Calculated properties

When an isolated 0.2 nm thick (111) slab of Co [Fm-3m] (1 atomic layer) is calculated with RPBE on rescaled PBEsol geometries, the N(EF) is 2.04 states/(eV atom).

When the (111) intrinsic stacking fault in Al [Fm-3m] (under 2% compressive biaxial strain in the plane) is calculated with RPBE on r2SCAN geometries (remark: not checked against measurements), the fault energy per unit area is 119 mJ/m².

We ran PBE0-D3(BJ)//ωB97X-D3(BJ) on the gas-phase dissociative electron attachment e⁻ + C7F8 → C7F7⁻ (SMILES F[C](F)c1c(F)c(F)c(F)c(F)c1F) + F (parent molecule: octafluorotoluene) (remark: not checked against measurements) and found that its thermodynamic threshold energy at 0 K is 3.29 eV.

We ran ωB97M-V//ωB97X-D3(BJ) on the gas-phase ion-pair formation e⁻ + HfMe(NMe2) → Hf(NMe2)⁺ + CH3⁻ + e⁻ (remark: not checked against measurements; the spin-orbit correction may lower a closed shell slightly too much) and found that its thermodynamic threshold energy at 0 K is 8.87 eV.

We ran LDA on a bilayer of α-In2Se3 (fourfold side down) on α-In2Se3 (fourfold side up) midway between AcBbA BcCaB and AcBbA CaAbC stacking (at -1% biaxial strain, sites lettered from the bottom, anions in capitals) (remark: not checked against measurements; a layer's own planes slip at some shifts, so it may keep its form only by symmetry) and found that its stacking energy relative to AcBbA BcCaB is 19.85 meV per unit cell and its vertical distance between the nearest atomic planes of adjacent layers is 3.061 Å.

We ran r2SCAN+rVV10 on the band of the rock of CH3 bonded to N (the 2nd highest in wavenumber of 3 such; one mode per cell) at the reacting site after the step O-Hf(C5H5)(NMe2)2* → O-HfH(C5H5)(NMe2)* + MeN=CH2 (earlier: HfCp(NMe2)3 binds at O-H and loses NMe2 as HNMe2) on α-cristobalite SiO2(101) surface with 4.9 single silanol groups per nm² (1.6 nm² cell) (remark: not checked against measurements; the product may have lower forms) and found that its IR band intensity per simulation cell (electric field along the surface normal) is 0.2 km/mol.

We ran PBEsol on r2SCAN+rVV10 geometries on a freestanding ZrO2 membrane with (101) faces and 8 cation layers, derived from the polar oIII polymorph (Pca2_1) (polar axis c, 1×2 cell, with 3 × (F⁻ added on the positive face and O replaced by F on the negative face) per 74 Å² cell) (remark: not checked against measurements) and found that its ΔE_bulk of the parent phase relative to the m-phase (P21/c) is 52.3 meV per cation and its vacuum level of the positively polarized surface relative to the negatively polarized surface is 1.08 eV.

When (Zn, V)-codoped w-AlN with Zn on 16.7% and V on 8.33% of cation sites (stress-free, one quasi-random Al36Zn8V4N48 cell) is calculated with r2SCAN+rVV10 (remark: the gap is narrow, which makes responses unsure), the κ⊥ (static, perpendicular to c, fixed strain) is 9.68 and the static k value along c at fixed strain is 11.54.

We ran harmonic transition-state theory on r2SCAN+rVV10//rev-vdW-DF2 on the reaction Ti(CH3)2Cp2* + H* → Ti(CH3)Cp2* + CH4* on Al-terminated Al3Ti(110) (remark: the same calculation in rev-vdW-DF2 missed its lab check on barriers; may include the slab's own magnetism) and found that its base-10 logarithm of the per-site forward rate constant in s⁻¹ at 200 °C and unit coverages is 0.5, its base-10 logarithm of the per-site forward rate constant in s⁻¹ at 300 °C and unit coverages is 2.8, its base-10 logarithm of the per-site forward rate constant in s⁻¹ at 400 °C and unit coverages is 4.5 and its log10 of the reverse rate constant in s⁻¹ at 300 °C, per site at unit coverages is -5.5.

When the H-transfer step from adsorbed CH2CHCH to the Cu(111) surface, CH2CHCH* → CH2CCH* + H* is calculated with harmonic transition-state theory on rev-vdW-DF2 (remark: this method missed its lab check on barriers), the log10 kf(200 °C) in s⁻¹ is 1.9, the log10 kf(300 °C) in s⁻¹ is 3.9, the log10 kf(400 °C) in s⁻¹ is 5.4 and the log10 of the reverse rate constant in s⁻¹ at 300 °C, per site at unit coverages is 5.5.

We ran HSE06 (relaxed in HSE06) on an O vacancy in amorphous Ga-Zn oxide (Ga:Zn = 1:2) (28 sampled sites that can trap electrons, Fermi level at the conduction band minimum) (remark: a learned potential made the glass; not checked against measurements) and found that its percentage of sites with q = 0 as the lowest-energy charge state is 86 % and its percentage of sites with q = +2 as the lowest-energy charge state is 14 %.

We ran r2SCAN+rVV10 on the reaction CH3* + H* → CH4(g) (recombinative desorption) at two neighbouring atoms of a step's edge (C-CH3 and C-H) on otherwise H-covered 4H-SiC(0001) with bilayer steps (2.62 nm² cell) and found that its ΔE_ZPE of the reaction, with the products at infinite separation is -0.16 eV.

We ran r2SCAN + a Boltzmann size-effect model on LuRh3B2 [P6/mmm] ((11-20) top surface, current in that plane and perpendicular to [0001], single crystal with fully diffuse surfaces) (remark: not checked against measurements; its bulk resistivity comes from a calculation that missed its lab check) and found that its film resistivity ρ at t = 5 nm, T = 295 K is 123 μΩ·cm, its film resistivity ρ at t = 10 nm, T = 295 K is 105 μΩ·cm and its film resistivity ρ at t = 20 nm, T = 295 K is 96.4 μΩ·cm.

When In adatom on a free-standing InSe monolayer containing a single top-layer Se vacancy (where it lands from above) is calculated with r2SCAN+rVV10, the QB(In) is 0.55 e, the local magnetic moment on the In atom from Hirshfeld partitioning is 0.06 Bohr magnetons, the total magnetisation is 1 Bohr magnetons, the closest In–Se distance is 2.98 Å and the closest In-In contact is 3.37 Å.

We ran HSE06 on r2SCAN geometries on an O atom (bonded to 1 Ga and 2 Zn; 2.67 Å from the defect) at interstitial H (charge -1; as H on metal; nearest metals Zn at 1.6 Å, Zn at 1.9 Å, Ga at 2.2 Å, Ga at 3.0 Å and Ga at 3.1 Å) in amorphous GaZnO_x (Ga/Zn = 1/1) (remark: such values missed their lab check; a learned potential made the glass; usually not the lowest form at this charge) and found that its NQCC C_Q for ¹⁷O is 5.72 MHz.

We ran one-shot HSE06 on r2SCAN+rVV10 orbitals and geometries on a free-standing (010) slab of nonpolar orthorhombic (Pbcn) Hf0.5Zr0.5O2 with 6 cation layers (indexed on a 4.9 × 5.7 × 5.2 Å cell, Hf and Zr in alternate planes, bare) (remark: this method missed its lab check; the k-mesh can miss a band edge) and found that its ionisation potential from the bulk valence band maximum at the higher-vacuum-level face is 8.79 eV and its bulk-referenced ionization potential on the side with the lower vacuum level is 8.46 eV.